orthorhombic LiC (lithium carbide) [Immm], Ga atom occupying a C lattice site, 1 out of 16 | PBE+D3(BJ) | net spin magnetization integrated over the cell: 1 μ_B | highest spin magnetic moment among all atomic sites: 0.186 μ_B
novgorodovaite (CaCH₂O₃Cl), neutral Li interstitial, cell size N_atoms = 32 | MS2 | net spin magnetization integrated over the cell: 1 μ_B | highest spin magnetic moment among all atomic sites: 0.167 μ_B